compound, space group, method, result
InGaSeS2, Cmc2_1, DFT-HSE06, total magnetic moment per atom 0.00 μB/atom
Hf6ON, R-3, DFT-r2SCAN, mean atomic volume 17.2 Å³/atom